Simulation summary

* UYbTe4 (Imm2, no. 44): r2SCAN+rVV10 worst-axis ρ0λ 313 ×10⁻¹⁶ Ω m²